{"formula": "Pt4GeSi3", "sg": "Pm", "xc": "WC", "remark": "doubtful: it includes the strain energy of another functional's geometry", "formation energy [eV/atom]": -0.64}
{"formula": "Mo2SbS2", "sg": "P2_1/m, monoclinic", "xc": "MACE-MPA-0 (machine-learned potential)", "formation energy [eV/atom]": -0.53}
{"formula": "InBi", "sg": "P6_3/mmc, hexagonal", "xc": "PET-OMAD-S (machine-learned potential)", "remark": "doubtful: it relaxed to a cell whose proportions differ from the given one's by over 8%", "formation energy [eV/atom]": 0.08}
{"formula": "MgInAl2Si2", "sg": "Pmn2_1, orthorhombic", "xc": "PET-MAD-S 1.6 (machine-learned potential)", "formation energy [eV/atom]": 0.07}
{"formula": "thiospinel FeSc2S4", "xc": "DFT (PBEsol)", "remark": "doubtful: it includes the strain energy of another functional's geometry", "formation energy [eV/atom]": -1.41}
{"formula": "PdTiMoS6", "sg": "Cm", "xc": "DFT (LDA)", "remark": "doubtful: it includes the strain energy of another functional's geometry", "formation energy [eV/atom]": -0.88}
{"formula": "ZrCl4", "sg": "P2/c, monoclinic", "xc": "PBE+D3(BJ)", "formation energy [eV/atom]": -1.95, "observed": "formation enthalpy -980.52 kJ/mol (polycrystal, 298.15 K, chlorination calorimetry)"}
{"formula": "GeSi2N4", "sg": "Imma, orthorhombic", "xc": "DFT (PBEsol)", "formation energy [eV/atom]": -0.73}
{"formula": "Pd4Si3Ge", "sg": "Pm", "xc": "DFT (PBEsol)", "formation energy [eV/atom]": -0.59}
{"formula": "Sc3AlInN5", "sg": "Imm2, orthorhombic", "xc": "PET-MAD-S 1.6 (machine-learned potential)", "formation energy [eV/atom]": -1.54}
{"formula": "Mg2Cd2SeTe3", "sg": "Cm, monoclinic", "xc": "DFT (LDA)", "formation energy [eV/atom]": -0.64}
{"formula": "TiSiC2", "sg": "P6_3mc, hexagonal", "xc": "DFT (PBEsol)", "formation energy [eV/atom]": -0.09}
{"formula": "Ga6AlIn5As3Sb9", "sg": "Cm, monoclinic", "xc": "PET-OMat-S (machine-learned potential)", "formation energy [eV/atom]": -0.16}
{"formula": "Li2TaNbO6", "sg": "C2, monoclinic", "xc": "revPBE", "formation energy [eV/atom]": -2.54}
{"formula": "Zn2NCl", "sg": "R3m, rhombohedral", "xc": "PBE+D3(BJ)", "formation energy [eV/atom]": -0.31}
{"formula": "Rb3KHg2O4", "sg": "Amm2", "xc": "DFT (PBEsol)", "formation energy [eV/atom]": -1.08}